Computed values

We ran HSE06 on r2SCAN+rVV10 geometries on polar orthorhombic (Pca21) HfO2 with uncompensated vacancies on 1.56% of the O sites ((001) film at +2% biaxial strain, Hf32O63 cell, uniform polarization reversal with oxygen crossing the cation planes, through Pbcm) and found that its calculated VBM–CBM gap (at the transition state) is 2.88 eV.